Compound & System & Theory & Mo-N distance (breaking bond) [Å] & Mo-N Mayer bond order (breaking bond) & Si-Si distance (breaking bond) [Å] & Si-Si Mayer bond order (breaking bond) & Mo-Si distance (forming bond) [Å] & Mo-Si Mayer bond order (forming bond) \\
\hline
the transition state of the gas-phase silylation Mo(N(CH3)2)4 + Si2H6 → Mo(N(CH3)2)3(SiH3) + SiH3N(CH3)2 & singlet path & ωB97X-D3(BJ) & 2.24 & 0.32 & 2.43 & 0.74 & 2.91 & 0.36 \\